DFT results

HSE06-D3(BJ)//r2SCAN+rVV10 run on amorphous HfO2 with 6.7 OH per nm², reaction O-H* + HfCp(OMe)3 → O-Hf(C5H5)(OMe)2* + MeOH (HfCp(OMe)3 = (cyclopentadienyl)trimethoxohafnium) at a full inhibitor layer of butanethiol (bound by BuSH + OH* → C4H9S* + H2O; 3.3 per nm²), 1.19 nm² cell (remark: not checked against measurements; a surface atom is drawn up, over an unknown barrier; an unconfirmed saddle; one patch of a glass that a learned potential made) finished: transition-state energy (relative to the separated reactants) = 0.27 eV, activation barrier (from the adsorbed state) = 1.04 eV, shift of the transition-state energy by the inhibitor (inhibited less uninhibited surface, each at its best site) = 2.20 eV
optB88-vdW//r2SCAN+rVV10 run on bare Cu(111), reaction SiH3(NSi2H6) → SiH3* + NSi2H6* at a full inhibitor layer of butanethiol (bound by BuSH → C4H9S* + ½ H2; 6.1 per nm²), less one molecule per cell,, 1.48 nm² cell (remark: not checked against measurements; from a constrained structure, not a true saddle; the inhibitors move aside, over an unknown barrier) finished: transition-state energy (relative to the separated reactants) = 2.09 eV, activation barrier (from the adsorbed state) = 2.73 eV, shift of the transition-state energy by the inhibitor (inhibited less uninhibited surface, each at its best site) = 1.51 eV
rev-vdW-DF2//r2SCAN+rVV10 run on bare W(110), reaction Hf(NMe2)4 → C8H23HfN4* + H* (by C-H scission; Hf(NMe2)4 = tetrakis(dimethylamido)hafnium) at a full inhibitor layer of aniline (bound by aniline → C6H6N* + ½ H2; 2.7 per nm²), less one molecule per cell,, 1.48 nm² cell (remark: not checked against measurements) finished: transition-state energy (relative to the separated reactants) = -0.16 eV, activation barrier (from the adsorbed state) = 0.72 eV, shift of the transition-state energy by the inhibitor (inhibited less uninhibited surface, each at its best site) = 2.88 eV, reaction energy (from the separated reactants to the adsorbed products) = -1.37 eV
r2SCAN+rVV10 run on clean (0001) facet of Ru, reaction Ru(tmm)(CO)3 → Ru(tmm)(CO)2* + CO* (Ru(tmm)(CO)3 = tricarbonyl(trimethylenemethane)ruthenium) at a full inhibitor layer of butyl(dimethylamino)dimethylsilane (bound by SiMe2(nBu)(NMe2) → SiC8H20N* + ½ H2; 1.9 per nm²), less one molecule per cell,, simulation cell cross-section 1.57 nm² (remark: not checked against measurements) finished: transition-state energy (relative to the separated reactants) = -3.80 eV, activation barrier (from the adsorbed state) = 0.17 eV, shift of the transition-state energy by the inhibitor (inhibited less uninhibited surface, each at its best site) = 0.14 eV, reaction energy (from the separated reactants to the adsorbed products) = -3.82 eV
optB88-vdW//r2SCAN+rVV10 run on clean (100)-oriented TiN surface, reaction MoCl5 → MoCl4* + Cl* at a full inhibitor layer of benzoic acid (bound by PhCOOH → C7H5O2* + ½ H2; 5.6 per nm²), simulation cell cross-section 1.78 nm² (remark: not checked against measurements; a surface atom is drawn up, over an unknown barrier; from a constrained structure, not a true saddle) finished: transition-state energy (relative to the separated reactants) = 4.25 eV, shift of the transition-state energy by the inhibitor (inhibited less uninhibited surface, each at its best site) = 9.32 eV
HSE06-D3(BJ)//r2SCAN+rVV10 run on hydroxylated hexagonal La2O3(0001) slab with a surface OH concentration of 10.0 nm⁻², reaction HfCl4 → HfCl3* + Cl* at a full inhibitor layer of butanethiol (bound by BuSH + OH* → C4H9S* + H2O; 5.8 per nm²), simulation cell cross-section 1.20 nm² (remark: not checked against measurements; an unconfirmed saddle; the inhibitors move aside, over an unknown barrier; the slab has a lower form; the surface has many forms, and lower ones may exist) finished: transition-state energy (relative to the separated reactants) = 1.47 eV, activation barrier (from the adsorbed state) = 1.89 eV, shift of the transition-state energy by the inhibitor (inhibited less uninhibited surface, each at its best site) = 5.03 eV
r2SCAN+rVV10 run on amorphous SiO2 with 4.1 OH per nm², reaction [C2H3O2]* + CoCp(CO)2 → [C2H3O2]Co(C5H5)(CO)* + CO (CoCp(CO)2 = dicarbonyl(cyclopentadienyl)cobalt) at a full inhibitor layer of acetic acid (bound by AcOH + OH* → C2H3O2* + H2O; 3.4 per nm²), 1.45 nm² cell (remark: not checked against measurements; an unconfirmed saddle; one patch of a glass that a learned potential made; the slab has a lower form) finished: transition-state energy (relative to the separated reactants) = 1.26 eV, activation barrier (from the adsorbed state) = 1.95 eV
r2SCAN+rVV10 run on a-Al2O3 (7.2 OH/nm²), reaction O-H* + WOCl4 → O-WOCl3* + HCl at a full inhibitor layer of aniline (bound by aniline + OH* → C6H6N* + H2O; 4.5 per nm²), simulation cell cross-section 1.11 nm² (remark: not checked against measurements; from a constrained structure, not a true saddle; its electronic state is in doubt; one patch of a glass that a learned potential made; the slab has a lower form) finished: transition-state energy (relative to the separated reactants) = 3.51 eV, activation barrier (from the adsorbed state) = 4.03 eV, shift of the transition-state energy by the inhibitor (inhibited less uninhibited surface, each at its best site) = 4.89 eV